1. SnMgO₂ in P4mm: DFT-LDA volume 16.7 Å³ per atom
2. TmCo2Si2 in I4/mmm: GGA-PBE volume 14.6 Å³ per atom